Simulation summary

[DFT-r2SCAN] Ca2Ag3In2 (C2/m): near-Fermi-level density of states (DOS, window half-width ≈ 0.2 eV) = 0.490 states/eV per atom
[DFT-HSE06] Mg2Sc2Cu (I4/mmm), (110) surface, 9.2 Å film: near-Fermi-level density of states (DOS, window half-width ≈ 0.2 eV) = 0.495 states/eV per atom
[DFT-r2SCAN] Ag2 Cu3 Pt1 (R3m, #160), (11-20) surface plane, 5.4 Å thick film (remark: doubtful): near-Fermi-level density of states (DOS, window half-width ≈ 0.2 eV) = 0.361 states/eV per atom
[DFT-HSE06] B2 V3 (P4/mbm, #127), (101) surface plane, 6.6 Å thick film: near-Fermi-level density of states (DOS, window half-width ≈ 0.2 eV) = 0.377 states/eV per atom
[DFT-HSE06] Au4 Bi3 Sn2 (C2/m, #12): near-Fermi-level density of states (DOS, window half-width ≈ 0.2 eV) = 0.416 states/eV per atom
[DFT-r2SCAN] Al6 Co1 Ge2 (P-62m, #189), (10-10) surface plane, 5.7 Å thick film: near-Fermi-level density of states (DOS, window half-width ≈ 0.2 eV) = 0.410 states/eV per atom
[DFT-r2SCAN] Cr1 W1, (001) thin film, thickness ≈ 13 Å, indexed as {110} in the underlying cubic cell: near-Fermi-level density of states (DOS, window half-width ≈ 0.2 eV) = 0.729 states/eV per atom
[DFT-PBEsol] AuCu (R-3m), (11-20) surface, 12.7 Å film: near-Fermi-level density of states (DOS, window half-width ≈ 0.2 eV) = 0.342 states/eV per atom
[DFT-PBEsol] Ag1 Hf1 Zr4 (P4/mmm, #123): near-Fermi-level density of states (DOS, window half-width ≈ 0.2 eV) = 1.066 states/eV per atom, modulus of rigidity (Hill average) = 37.92 GPa, aggregate Young's modulus Y (VRH) = 101.5 GPa, C11 = 158.9 GPa, C12 = 52.83 GPa, C13 = 95.64 GPa
[DFT-r2SCAN] Ti3FeIr2 (P4/mmm), (110) surface, 4.1 Å film: near-Fermi-level density of states (DOS, window half-width ≈ 0.2 eV) = 1.015 states/eV per atom, spin polarization around the Fermi energy = -9.59 %, largest atomic spin magnetic moment = 2.732 Bohr magnetons
[DFT-PBEsol] Cr5 V1 (Cmmm, #65): near-Fermi-level density of states (DOS, window half-width ≈ 0.2 eV) = 0.561 states/eV per atom
[r2SCAN+SOC] Nb1 P3 Ta2 (R32, #155), (10-10) surface plane, 6.6 Å thick film (remark: doubtful: the average over energy may be far from the value at the Fermi level itself, and can even change the other way): near-Fermi-level density of states (DOS, window half-width ≈ 0.2 eV) = 0.353 states/eV per atom
[DFT (LDA)] Ru3 Ta1 Ti2 (Cmmm, #65), (100) surface plane, 8.7 Å thick film: near-Fermi-level density of states (DOS, window half-width ≈ 0.2 eV) = 0.752 states/eV per atom
[DFT-r2SCAN] Ge3 Sn1 (P2/m, #10), (100) surface plane, H-capped slab of thickness 20.5 Å: near-Fermi-level density of states (DOS, window half-width ≈ 0.2 eV) = 0.017 states/eV per atom
[BEEF-vdW] Ga5 Mn2 (P4/mbm, #127), (100) surface plane, 8.7 Å thick film: near-Fermi-level density of states (DOS, window half-width ≈ 0.2 eV) = 0.546 states/eV per atom, spin polarization around the Fermi energy = -19.76 %, largest atomic spin magnetic moment = 3.207 Bohr magnetons
[DFT-HSE06] Ga1 Hf2 N1 (P63/mmc, #194): near-Fermi-level density of states (DOS, window half-width ≈ 0.2 eV) = 0.255 states/eV per atom
[DFT-HSE06] Ge1 Ti2 (P-62m, #189), (10-10) surface plane, 6.0 Å thick film: near-Fermi-level density of states (DOS, window half-width ≈ 0.2 eV) = 0.930 states/eV per atom
[r2SCAN+SOC] Al3 Pt2 Rh1 (P4/mmm, #123), (110) surface plane, 6.2 Å thick film: near-Fermi-level density of states (DOS, window half-width ≈ 0.2 eV) = 0.430 states/eV per atom
[DFT (LDA)] Cu2 Te1 (Cmcm, #63), isolated sheet, 2-layer (remark: doubtful: the k-mesh, or the interpolation on it, may be too coarse): near-Fermi-level density of states (DOS, window half-width ≈ 0.2 eV) = 0.591 states/eV per atom
[SCAN+rVV10] CoCu2Al4, (100) film, about 12 Å thick (on the ordered crystal's own axes), with Sn for the outermost Al: near-Fermi-level density of states (DOS, window half-width ≈ 0.2 eV) = 0.471 states/eV per atom
[DFT-HSE06] Al1 As2 In2 P1 (P-3m1, #164), (10-10) surface plane, 13.4 Å thick film: near-Fermi-level density of states (DOS, window half-width ≈ 0.2 eV) = 0.186 states/eV per atom
[DFT-PBEsol] Fe2 Mn1 Ni2 Pd1 (P4mm, #99), (110) surface plane, 7.4 Å thick film: near-Fermi-level density of states (DOS, window half-width ≈ 0.2 eV) = 0.844 states/eV per atom, spin polarization around the Fermi energy = -60.15 %, largest atomic spin magnetic moment = 4.006 Bohr magnetons
[BEEF-vdW] Au2 Cu1 Te4 (C2/m, #12), (110) surface plane, 7.9 Å thick film: near-Fermi-level density of states (DOS, window half-width ≈ 0.2 eV) = 0.390 states/eV per atom
[DFT-PBEsol] Br2 Cl4 Tl2 W1 (C2/m, #12), (110) surface plane, 11.4 Å thick film: near-Fermi-level density of states (DOS, window half-width ≈ 0.2 eV) = 1.115 states/eV per atom
[DFT-r2SCAN] TaNbC2 (P4/nmm), (100) surface, 9.4 Å film: near-Fermi-level density of states (DOS, window half-width ≈ 0.2 eV) = 0.357 states/eV per atom
[DFT-PBEsol] Ba1 Sc1 Si1 (P4/nmm, #129), (100) surface plane, 9.5 Å thick film: near-Fermi-level density of states (DOS, window half-width ≈ 0.2 eV) = 1.228 states/eV per atom
[DFT-PBEsol] B2 Ru1 Ti2 (P4/mbm, #127): near-Fermi-level density of states (DOS, window half-width ≈ 0.2 eV) = 0.207 states/eV per atom
[HISS] Po1 Y1 (Fm-3m, #225), (001) surface plane, 12.5 Å thick film: near-Fermi-level density of states (DOS, window half-width ≈ 0.2 eV) = 0.590 states/eV per atom
[AM05] Al1 Ca1 Pt1 (P4/nmm, #129), (100) surface plane, 4.2 Å thick film (remark: doubtful): near-Fermi-level density of states (DOS, window half-width ≈ 0.2 eV) = 0.613 states/eV per atom
[HSE03] Ga1 Hf4 Zn1 (P4/mcc, #124), (101) surface plane, 8.1 Å thick film: near-Fermi-level density of states (DOS, window half-width ≈ 0.2 eV) = 0.857 states/eV per atom
[DFT-r2SCAN] CrTaC2 (P4/mmm): near-Fermi-level density of states (DOS, window half-width ≈ 0.2 eV) = 0.238 states/eV per atom, mean Fermi velocity ⟨vF⟩ = 5.526 10⁵ m/s, spin polarization around the Fermi energy = 28.51 %, largest atomic spin magnetic moment = 2.390 Bohr magnetons
[DFT-HSE06] La5Ga4Al (P4/mmm): near-Fermi-level density of states (DOS, window half-width ≈ 0.2 eV) = 0.318 states/eV per atom